{"compound": "Fe2CoPd3", "space_group": "#123", "method": "PET-OMat-S (machine-learned potential)", "elastic constant C44 [GPa]": 96.58, "VRH Poisson's ratio": 0.277, "longitudinal wave velocity of the polycrystalline aggregate [km s⁻¹]": 4.945, "transverse elastic wave velocity in the polycrystal [km s⁻¹]": 2.746, "Debye temperature ΘD from the average sound velocity [K]": 381.2}
{"compound": "CoPd3Ni3", "space_group": "#160", "method": "EAM (force field)", "elastic constant C44 [GPa]": 45.46, "VRH Poisson's ratio": 0.350, "longitudinal wave velocity of the polycrystalline aggregate [km s⁻¹]": 4.715, "transverse elastic wave velocity in the polycrystal [km s⁻¹]": 2.266, "Debye temperature ΘD from the average sound velocity [K]": 323.3}